DFT results

The oxygen-germanium pair (OC–GeC) in cubic diamond (carbon) (charge -1, spin 1/2, about C1 symmetry, nucleus: C with 4 C at 1.52 to 1.55 Å, 2.29 Å from the atom with the most spin) was studied in PBEsol on HSE06 geometries, where its isotropic ¹³C hyperfine coupling a equals 51.7 MHz, its axial ¹³C hyperfine coupling b (A∥ = a + 2b) equals 4.47 MHz and its net spin on the atom (in its Voronoi cell) equals 0.044 electrons.

A defect pair of a silicon vacancy defect and a vanadium substitutional on silicon in 4H-silicon carbide (4H polytype, charge -1, spin 1, on the hexagonal site of Si and the quasi-cubic site of Si, about Cs symmetry, nucleus: C with 1 V at 1.77 Å and 2 Si at 1.84 Å, 3.41 Å from the atom with the most spin) was studied in hybrid DFT (HSE06), where its isotropic ¹³C hyperfine coupling a equals 6.17 MHz, its axial ¹³C hyperfine coupling b (A∥ = a + 2b) equals 3.96 MHz, its net spin on the atom (in its Voronoi cell) equals 0.087 electrons, its net s spin on the atom (in its PAW sphere) equals 0.003 electrons and its net p spin on the atom (in its PAW sphere) equals 0.046 electrons.